Calculated properties

When a zirconium–oxygen divacancy (VZr–VO) in hafnium zirconate (space group No. 7) (at an O site coordinated by 1 Hf and 2 Zr (mean distance 2.11 Å), magnetic moment 0 μB in charge state 0 and 1 μB in charge state -1) is calculated with HISS (remark: one charge is never the lowest (negative U); such values missed their lab check), the energy released on relaxing charge state -1 from the equilibrium geometry of charge state 0 to its own is 4.20 eV.
When the Li–C complex (Li$_\text{i}$–C$_\text{O}$) in quartz (silicon(IV) oxide) (space group No. 154) (spin state with total moment 1 μB for defect charge +2 and 2 μB for defect charge +1, metastable form of the defect at charge +1) is calculated with DD-r2SCAN (remark: one charge is never the lowest (negative U); the pair isn't bound at some charges; such values missed their lab check), the energy released on relaxing charge state +2 from the equilibrium geometry of charge state +1 to its own is 2.11 eV and the energy released on relaxing charge state +1 from the equilibrium geometry of charge state +2 to its own is 3.83 eV.
We ran DFT (r2SCAN) on Mg on Sn's site in rutile SnO2 (space group P42/mnm) (net spin 1 μB at charge -1 and 0 μB at charge -2) (remark: from an extrapolated curve; such values missed their lab check) and found that its energy released on relaxing charge state -1 from the equilibrium geometry of charge state -2 to its own is 0.38 eV and its Huang-Rhys parameter for charge state -1, from the relaxed geometry of charge state -2 is 6.4.
We ran HISS on a F atom occupying an O lattice site (FO) in cubic yttrium sesquioxide (space group No. 206) (spin state with total moment 1 μB for defect charge 0 and 0 μB for defect charge -1, metastable form of the defect at charge 0) (remark: it has rearranged away from the named sites; such values missed their lab check) and found that its energy released on relaxing charge state 0 from the equilibrium geometry of charge state -1 to its own is 0.88 eV, its Huang-Rhys parameter for charge state 0, from the relaxed geometry of charge state -1 is 21, its effective phonon energy at charge 0, 0/-1 configuration coordinate is 35 meV, its energy released on relaxing charge state -1 from the equilibrium geometry of charge state 0 to its own is 0.85 eV, its Huang-Rhys parameter for charge state -1, from the relaxed geometry of charge state 0 is 20 and its effective phonon energy at charge -1, 0/-1 configuration coordinate is 35 meV.